r2SCAN+rVV10 shifted to the HSE06 gap gives Rb2RuCl2F4 in C2/m a long-wavelength index of refraction of 1.70, an electronic contribution to the dielectric constant of 2.89, a refractive index at a wavelength of 589 nm of 1.76, an optical anisotropy Δn in the long-wavelength limit of 0.207, a 589 nm birefringence of 0.257 and an absorption threshold for vertical transitions at α = 1 μm⁻¹ of 2.24 eV.